Calculated properties

* wurtzite BP (P63mc), (10-10) surface, 11.0 Å film: r2SCAN+D4 electron affinity 4.42 eV